Formula  Space group  Method  Remark  Curie-Weiss temperature θ_CW [K]  experimental value
orthorhombic calcium ferrite (CaFe2O4)  Pmmn  r2SCAN+U  -  43  CaFe2O4 (Pnma): Curie-Weiss temperature = -580 K
orthorhombic SnTi2  Pnma  DFT (r2SCAN)  With all its spins parallel, the crystal lies 2.4 meV per spin above this order in r2SCAN, which is far less than in the model. So its spins don't follow the model, and none of these values can be relied on  37  -
Li2VO(SO4)2  I4cm  r2SCAN+U  -  -2.1  -
triclinic Cu4O9As2  -  r2SCAN+U  -  -45  -